First-principles data

TaVN2 [P-6]; r2SCAN meta-GGA; electronic DOS in a window of about ±0.4 eV centered on the Fermi energy 0.205 states/eV per atom
MnFePd₃Ni₃ [Pmmm], lithium-for-palladium substitution (next to 4 Mn, 4 Ni and 4 Pd), 16.7% Li substitution; DFT-LDA; electronic DOS in a window of about ±0.4 eV centered on the Fermi energy 0.808 states/eV per atom; spin polarization near the Fermi level -23.10 %; net μ_spin per cell 18.08 Bohr magnetons; max. atomic spin moment m_s 3.637 Bohr magnetons